{"formula": "Al6 Co1 Si2", "sg": "P31m, #157", "case": "neutral vacancy on the Si sublattice, cell size N_atoms = 27", "xc": "optB86b-vdW", "DOS within ~0.4 eV of EF [states/eV per atom]": 0.327}
{"formula": "Mg4CuIn", "sg": "C2/c", "xc": "r2SCAN", "DOS within ~0.4 eV of EF [states/eV per atom]": 0.338}
{"formula": "MnCo2CuN", "sg": "P2/m", "case": "Cd substituting for Cu, 1 in 6", "xc": "BEEF-vdW", "DOS within ~0.4 eV of EF [states/eV per atom]": 0.893, "spin polarization ratio near the Fermi energy [%]": -28.94, "total magnetization of the cell [μ_B]": 32.99, "maximum site-projected spin moment [μ_B]": 3.136}
{"formula": "La4 Sb1 Te7", "sg": "P4̄m2, #115", "case": "neutral vacancy on the La sublattice (next to 9 Te), cell size N_atoms = 24", "xc": "HSE06", "remark": "doubtful", "DOS within ~0.4 eV of EF [states/eV per atom]": 0.309}
{"formula": "Cu1 Pt7", "sg": "Fm3̄m, #225", "xc": "HSEsol", "DOS within ~0.4 eV of EF [states/eV per atom]": 0.827}
{"formula": "Cu3Au-type VIr₃", "case": "In substituting for Ir, 1 in every 24 substituted", "xc": "PBEsol", "DOS within ~0.4 eV of EF [states/eV per atom]": 0.724}
{"formula": "Au3Cu4", "sg": "Fmmm", "xc": "PBEsol", "remark": "doubtful: it relaxed to a cell whose proportions differ from the given one's by over 8%", "DOS within ~0.4 eV of EF [states/eV per atom]": 0.286}
{"formula": "Ag1 In2", "sg": "Fm3̄m, #225", "case": "neutral N interstitial, cell size N_atoms = 24", "xc": "r2SCAN", "DOS within ~0.4 eV of EF [states/eV per atom]": 0.357}
{"formula": "As2 Sc1 Y2", "sg": "P4/mbm, #127", "case": "Al substituting for As, 1 in every 12 substituted", "xc": "HSE06", "DOS within ~0.4 eV of EF [states/eV per atom]": 0.516}
{"formula": "Rh2 Ta1", "sg": "Pnma, #62", "xc": "r2SCAN", "DOS within ~0.4 eV of EF [states/eV per atom]": 0.537}
{"formula": "Au1 Cu5 Pt6", "sg": "Immm, #71", "case": "neutral Pt on the Cu site (site 2 of 3), cell size N_atoms = 36", "xc": "HSE06", "DOS within ~0.4 eV of EF [states/eV per atom]": 0.537}
{"formula": "As1 Nb7 P7 Ta1", "sg": "P2, #3", "case": "neutral vacancy on the Nb sublattice (site 1 of 5), cell size N_atoms = 32", "xc": "HSE06", "DOS within ~0.4 eV of EF [states/eV per atom]": 0.301}
{"formula": "Al3 La2 Pt1", "sg": "R3̄m, #166", "case": "neutral vacancy on the Pt sublattice, cell size N_atoms = 24", "xc": "rMS-RPBEl", "DOS within ~0.4 eV of EF [states/eV per atom]": 0.570}
{"formula": "Rb2CrF6", "sg": "Fm-3m", "case": "neutral Rb interstitial, 36-atom cell", "xc": "optB88-vdW", "DOS within ~0.4 eV of EF [states/eV per atom]": 0.437, "spin polarization ratio near the Fermi energy [%]": 100, "total magnetization of the cell [μ_B]": 9, "maximum site-projected spin moment [μ_B]": 2.157}
{"formula": "Ni1 Pd3 Si4", "sg": "Pm, #6", "case": "Ge substituting for Si (site 2 of 4), 1 in every 16 substituted", "xc": "r2SCAN", "DOS within ~0.4 eV of EF [states/eV per atom]": 0.281}
{"formula": "Pt2 Ta5 Ti1", "sg": "P4̄m2, #115", "case": "neutral Ta on the Ti site, cell size N_atoms = 32", "xc": "SCAN+rVV10", "DOS within ~0.4 eV of EF [states/eV per atom]": 0.813}
{"formula": "B2 FeAl", "case": "Hg substituting for Al, 12.5% Hg-doped", "xc": "MS0", "remark": "doubtful: the cells may be in different spin or electronic states, so their differences needn't come from the stated change", "DOS within ~0.4 eV of EF [states/eV per atom]": 1.074, "spin polarization ratio near the Fermi energy [%]": -67.58}
{"formula": "Nb1 S2 Se6 W3", "sg": "Imm2, #44", "xc": "r²SCAN+D3(BJ)", "DOS within ~0.4 eV of EF [states/eV per atom]": 0.324}
{"formula": "Si5 Sr3", "sg": "P31m, #157", "case": "neutral vacancy on the Si sublattice (3-fold site), cell size N_atoms = 48", "xc": "HSE03", "DOS within ~0.4 eV of EF [states/eV per atom]": 0.299}
{"formula": "Pt3 Zr5", "sg": "P6₃/mcm, #193", "case": "Nb substituting for Zr (8-fold site), 1 in every 20 substituted", "xc": "r2SCAN", "DOS within ~0.4 eV of EF [states/eV per atom]": 0.916}
{"formula": "Ga1 Ir1 Mn1 Pt1", "sg": "I4̄m2, #119", "case": "Co substituting for Ir, 1 in every 8 substituted", "xc": "r2SCAN", "DOS within ~0.4 eV of EF [states/eV per atom]": 0.270, "spin polarization ratio near the Fermi energy [%]": -8.29, "total magnetization of the cell [μ_B]": 0.545, "maximum site-projected spin moment [μ_B]": 3.960}
{"formula": "Cr5 Mn1 Si2", "sg": "P4̄m2, #115", "case": "neutral Si on the Cr site (site 2 of 2), cell size N_atoms = 32", "xc": "SG4", "DOS within ~0.4 eV of EF [states/eV per atom]": 0.794}
{"formula": "Cu1 Te4 Ti2", "sg": "I4₁/amd, #141", "case": "Sn substituting for Ti, 1 in every 8 substituted", "xc": "r2SCAN", "DOS within ~0.4 eV of EF [states/eV per atom]": 0.481, "spin polarization ratio near the Fermi energy [%]": 45.75, "total magnetization of the cell [μ_B]": 2.513, "maximum site-projected spin moment [μ_B]": 0.738}
{"formula": "Ga1 Ir2 Zn1", "sg": "P4/mmm, #123", "case": "neutral O interstitial, cell size N_atoms = 32", "xc": "HSE06", "DOS within ~0.4 eV of EF [states/eV per atom]": 0.211}
{"formula": "Ta1 W1", "sg": "P1̄, #2", "xc": "r2SCAN", "DOS within ~0.4 eV of EF [states/eV per atom]": 0.696}
{"formula": "Ca4Mg3", "sg": "R-3", "xc": "PBEsol", "DOS within ~0.4 eV of EF [states/eV per atom]": 0.902}
{"formula": "Pt2In3", "sg": "P-3m1", "case": "Fe substituting for In (6-fold site), 5.56% Fe", "xc": "PBEsol", "DOS within ~0.4 eV of EF [states/eV per atom]": 0.333, "spin polarization ratio near the Fermi energy [%]": -26.01, "total magnetization of the cell [μ_B]": 3.643, "maximum site-projected spin moment [μ_B]": 3.215}
{"formula": "Al5 Ga1 La2", "sg": "Amm2, #38", "case": "Cd substituting for Ga, 1 in every 4 substituted", "xc": "r²SCAN+SOC", "DOS within ~0.4 eV of EF [states/eV per atom]": 0.341}
{"formula": "Au13 Pt2", "sg": "P1̄, #2", "case": "neutral Pt self-interstitial, cell size N_atoms = 30", "xc": "r2SCAN", "DOS within ~0.4 eV of EF [states/eV per atom]": 0.334}
{"formula": "Ca1 Hf4 S8", "sg": "R3̄m, #166", "case": "neutral vacancy on the S sublattice (3-fold site), cell size N_atoms = 26", "xc": "r2SCAN", "DOS within ~0.4 eV of EF [states/eV per atom]": 0.409}
{"formula": "P1 Pd2 Sn1", "sg": "Pnma, #62", "case": "As substituting for P, 1 in every 8 substituted", "xc": "optB88-vdW", "DOS within ~0.4 eV of EF [states/eV per atom]": 0.317}
{"formula": "Ag9 Al2 Sn1", "sg": "P4/mmm, #123", "case": "neutral vacancy on the Ag sublattice (site 1 of 4), cell size N_atoms = 24", "xc": "r2SCAN", "DOS within ~0.4 eV of EF [states/eV per atom]": 0.316}